| crystal | symmetry | case | method | density of electronic states g(E) within roughly 0.4 eV on either side of the Fermi level [states/eV per atom] | strain energy Es [meV atom⁻¹] | σ (uniaxial, tension positive) [GPa] |
|---|---|---|---|---|---|---|
| monoclinic Ti4MoWAl6 intermetallic | C2/m | -0.8% uniaxial strain parallel to [010] | DFT-PBEsol | 0.620 | 0.557 | -1.133 |